Simulation summary

gaseous Al(Me-amd), name: (N,N'-dimethylacetamidinato)aluminium
functional: binary-encounter-Bethe (BEB) theory on G0W0 levels//ωB97X-D3(BJ)
remark: not checked against measurements
electron-impact total ionization cross section (TICS) at 50 eV: 18.8 Å²
electron-impact total ionization cross section (TICS) at 70 eV: 19.4 Å²
electron-impact total ionization cross section (TICS) at 100 eV: 18.5 Å²
electron-impact total ionization cross section (TICS) at 200 eV: 14.4 Å²
electron-impact total ionization cross section (TICS) at 500 eV: 8.30 Å²
electron-impact total ionization cross section (TICS) at 1000 eV: 5.00 Å²

non-crystalline In-Ga oxide of metal composition In:Ga = 1:1, Ga atom (bonded to 4 O; 3.58 Å from the defect) at an O vacancy (charge +2; the missing O was bonded to 2 In and 1 Ga; nearest metals In at 2.1 Å, In at 2.7 Å, Ga at 3.0 Å, Ga at 3.0 Å and Ga at 3.2 Å)
functional: r2SCAN
remark: not checked against measurements; a learned potential made the glass; includes a lasting rearrangement of the glass; without the cell's charged background, about 0.2 eV higher per unit of positive charge; with the core hole its sign may differ
Ga 1s binding energy shift without final-state effects, relative to the Ga average in the defect-free film: -0.09 eV
initial-state ΔBE(Ga 1s) vs. the same atom without the defect: -0.23 eV

interstitial F in amorphous InGaZnO4 (cooled at 270 K/ps), mean over sites
functional: DD-PBE0 + transition-state theory with r2SCAN prefactors
remark: a learned potential made the glass; not checked against measurements; a lower hop is often missed; one hop doesn't show how mobile it is
log10 of the F hopping rate in s⁻¹ over the lowest barrier, charge state -1, at 100 °C: -0.1
log10 of the F hopping rate in s⁻¹ over the lowest barrier, charge state -1, at 250 °C: 3.7
log10 of the F hopping rate in s⁻¹ over the lowest barrier, charge state -1, at 400 °C: 5.7

Pt(111) with adsorbed PtI2
functional: optB88-vdW//rev-vdW-DF2
remark: the same calculation in rev-vdW-DF2 missed its lab check
adsorption energy E_ads (negative = bound): -4.33 eV
formation energy, ΔE_form, using solid Pt, HI gas and H2 gas as references: -2.72 eV

gas-phase dissociative ionization e⁻ + AlMe2(dmp) → AlMe(dmp) + CH3⁺ + 2 e⁻, dmp: 3-dimethylaminopropyl
functional: CCSD(T)//ωB97X-D3(BJ)
remark: not checked against measurements
thermochemical threshold at 0 K: 13.46 eV

monoclinic HfO2 [P21/c], Ti on Hf's site next to interstitial Li, charge -1, spin 1, about C1 symmetry, nucleus: Li with 5 O at 1.88 to 2.14 Å, 1 Ti at 2.31 Å and 1 Hf at 2.67 Å, part of the defect, 2.31 Å from the atom with the most spin
functional: HSE06
p contribution to the site's PAW-sphere spin magnetisation: 0.005 electrons

gas-phase oxidative addition Ru(CH3)Cp(CO) + HBr → RuH(CH3)CpBr(CO)
functional: r2SCAN-D4//ωB97X-D3(BJ)
remark: the same calculation in ωB97M-V missed its lab check on transition metals' reaction enthalpies; a species has a lower, rearranged form
molar reaction enthalpy ΔrH at T = 298 K: -133.0 kJ/mol

clean Si(001)-2×1 with +1.5% in-plane biaxial strain, reaction Ge (adatom) + Si (top layer) → Ge (top layer) + Si (adatom) (an adatom's exchange into the top layer), 2.44 nm² simulation cell
functional: RPBE//r2SCAN+rVV10
remark: not checked against measurements; a bare dimer is flat rather than buckled in some state; a spin crossing wasn't calculated; its electronic state is in doubt; on this stretched face a flat dimer may be lower
energy barrier from a local minimum to a saddle point, largest along the path: 1.24 eV

TaAs [I41md], free-standing 1.17 nm thick (001) film, 8 atomic layers, unlike faces with the top one Ta-terminated, with 8.4 O atoms/nm² adsorbed in an ordered layer on the top face, 300 K, current along the more conductive in-plane <100> axis
functional: PBEsol + non-self-consistent spin-orbit coupling on rescaled r2SCAN geometries
remark: not checked against measurements
ballistic-limit G/W (chemical potential shift Δμ = -0.2 eV): 6.35 G₀/nm
ballistic-limit G/W (chemical potential shift Δμ = -0.1 eV): 5.84 G₀/nm
ballistic-limit G/W (chemical potential shift Δμ = +0.1 eV): 4.06 G₀/nm
ballistic-limit G/W (chemical potential shift Δμ = +0.2 eV): 3.93 G₀/nm

near-interfacial H_i defect in the Al2O3-on-4H-SiC(0001) structure, d = 0.2 Å into a-Al2O3, interface 2 (4H-SiC C face, (000-1)), 1C bonded at charge +1, 1C bonded at charge -1
functional: HSE06
remark: one site in one model; includes a wider rearrangement of the stack; not converged with the cell's size; this method missed its lab check; includes rebonding
1D configuration coordinate offset ΔQ, charge states +1/-1: 23.3 amu^½ Å

uncovered (0001) face of cobalt, C atom (bonded to H and 2 N; C-N 1.33 to 1.35 Å) of intact adsorbed 1,2,4-triazole, surface concentration Γ = 1.19 nm⁻²
functional: PBEsol ΔSCF on r2SCAN+rVV10 geometries
remark: its lab check passed, but had no case like this
C 1s binding energy (referenced to the Fermi level, calibrated to one measured line): 285.77 eV

OH-terminated α-cristobalite SiO2(101) with 4.9 single Si-OH groups per nm², those unreacted O-H bonds that were held in place (2 per cell) around the step O-H* + Hf(OMe)4 → O-Hf(OMe)3* + MeOH, slab model with a cell area of 1.6 nm²
functional: finite-field PBEsol
remark: not checked against measurements; each bond is taken as a local mode
total stretching-mode intensity IIR before the reaction step (surface-normal field): 12 km/mol